DFT results

Ba2ScSbO6 (Fm-3m), Zr on Sc's site
functional: r2SCAN with HSE06 band edges
no. of unpaired electrons for defect charge +1: 0.00
no. of unpaired electrons for defect charge 0: 1

La₃SbSe₆ (Cmc2₁, #36), (0 2 1) slab, top layer Se, then Sb, from the bulk band edges
functional: HSE06
CBM depth below vacuum: 3.64 eV

IrVGe (F-43m, #216), (3 1 1) slab, top layer V, then Ge, from the bulk band edges
functional: r²SCAN
ionization potential: 4.70 eV

ScBiO₃ (C2/m, #12), (0 1 0) slab, top layer ScBiO3, then ScBiO3, from the bulk band edges
functional: r²SCAN
ionization potential: 5.00 eV